Simulation summary

Q: What does r2SCAN with HSE06 band edges give for Au on Zr's site in ZrO2 [Pca21] (in the growth that favours it most, with chemical potentials relative to the elements of 0 eV for Au and -8.99 eV for Zr) (remark: not checked against measurements)?
A: The defect formation energy ΔH_D,q (q = +1, E_F = E_V) is 2.15 eV, the defect formation energy ΔH_D,q (q = 0, E_F = E_V) is 3.55 eV, the defect formation energy ΔH_D,q (q = -1, E_F = E_V) is 5.13 eV, the defect formation energy ΔH_D,q (q = -2, E_F = E_V) is 8.12 eV, the defect formation energy ΔH_D,q (q = -3, E_F = E_V) is 11.48 eV and the formation energy with the Fermi level at midgap is 2.39 eV.

Q: What does PBEsol on r2SCAN geometries give for the I_1 stacking fault on (0001) in ZnO [P63mc] (under 3% compressive strain along the plane's normal, counting the work against that constant stress)?
A: The electron potential energy discontinuity at the fault, positive if higher on the cation-face side is -0.101 eV.

Q: What does ωB97M-V//PBE0-D3(BJ) give for the gas-phase reaction Ti(OtBu)4 + H2S → Ti(OtBu)3(SH) + tBuOH (remark: not checked against measurements)?
A: The molar enthalpy of reaction, Δ_rH_m, at 298 K is 38.5 kJ mol⁻¹, the reaction Gibbs free energy at 298 K and 1 bar is 26 kJ mol⁻¹, the reaction Gibbs free energy at 500 K and 1 bar is 15 kJ mol⁻¹ and the reaction Gibbs free energy at 700 K and 1 bar is 3 kJ mol⁻¹.

Q: What does PBEsol ΔSCF on r2SCAN+rVV10 geometries give for an O atom (in CO; bonded to C) of reacted tricarbonyl(2,3-dimethylbutadiene)ruthenium (split into C8H10O2Ru (on Al and Ru) and CO (on Ru)) on clean RuAl(110) surface (coverage 1.00 per nm²) (remark: its lab check passed, but had no case like this; other products may be lower)?
A: The O 1s core-electron binding energy (CEBE) from E_F on a scale anchored to one measured line is 530.82 eV.